DFT results

VTa₂NbC₄ in No. 166
functional: HSE06
remark: doubtful: it includes the strain energy of another functional's geometry
formation energy per atom: -0.66 eV/atom

Ti₁₀VSb₅ in No. 5, v_Sb⁰ (next to 10 Ti), 32-atom cell, from the pure elements
functional: r2SCAN+SOC
remark: doubtful: it includes the strain energy of another functional's geometry
formation energy: 3.98 eV

BiGaO3 in Pcca, (001) surface, 9.9 Å film
functional: HSE06
conduction band minimum below the vacuum level: 2.26 eV

NaAlP₂Se₆ in No. 5
functional: rVV10
remark: without LO-TO splitting
maximum zone-center phonon frequency (no LO-TO splitting): 443 cm-1

Pb4S2SeTe in R-3m, (10-10) surface, 6.2 Å film
functional: HSE12
conduction band minimum below the vacuum level: 4.00 eV

Ba₂SrIn in No. 99, Cᵢ⁰, 32-atom cell
functional: PBEsol
N(E) within ~0.4 eV of EF: 1.121 states/eV per atom

LiBaSb in P63/mmc, neutral Ba vacancy, 24-atom cell
functional: r2SCAN
remark: doubtful
total magnetic moment per cell: 0.220 Bohr magnetons
largest local spin magnetic moment μ_spin: 0.026 Bohr magnetons

Si-III, Mg_Si, 1 in 64
functional: rev-vdW-DF2
remark: doubtful: it includes the strain energy of another functional's geometry
ΔE_sub: 1.15 eV

La2ZnCrO6 in R-3, Al substituting for Zn, 1 in 4
functional: HSE06
calculated highest occupied to lowest unoccupied eigenvalue gap: 1.456 eV
total magnetic moment per cell: 9 Bohr magnetons
largest local spin magnetic moment μ_spin: 2.789 Bohr magnetons

TaW₃Se₆Te₂ in No. 187, Fe_W (next to 3 Se and 3 Te), 1 in 9
functional: HSE06
largest local spin magnetic moment μ_spin: 3.388 Bohr magnetons

Y₅RhAu₄ in No. 123
functional: r2SCAN
cell length a: 3.554 angstrom
unit-cell edge length c: 17.76 angstrom
crystallographic density Dx: 9.887 g/cc
mean distance to the closest neighbouring atom: 3.066 angstrom
shortest interatomic distance: 3.010 angstrom

Ba₂Mg₃Zn in No. 166, Cd_Mg, 1 in 12
functional: PBEsol
N(E) within ~0.4 eV of EF: 0.900 states/eV per atom

TaVW₄ in No. 123
functional: PBEsol
remark: without LO-TO splitting
maximum zone-center phonon frequency (no LO-TO splitting): 310 cm-1

Mg₃La₃Pt₂Pd in No. 189
functional: PBEsol
K0: 75 GPa

Ni₆CuAl₅ in No. 71, Fe_Ni (next to 6 Al, 2 Cu and 6 Ni), 16.7% Fe
functional: vdW-DF-cx
N(E) within ~0.4 eV of EF: 0.547 states/eV per atom

Sn₅GeSe₆ in No. 12
functional: HSE06
calculated highest occupied to lowest unoccupied eigenvalue gap: 0.000 eV